DFT results

We ran DFT-r2SCAN on MnPd6Ag (space group P4/mmm) and found that its first-neighbor distance r(Mn–Pd) is 2.75 angstrom, its Pd–Pd nearest-neighbor distance is 2.75 angstrom and its first-neighbor distance r(Pd–Ag) is 2.77 angstrom.
We ran DFT-r2SCAN on Ni3SnTe5 (space group P2/m) and found that its density of states at the Fermi level with spin-orbit coupling is 0.56 per eV per atom.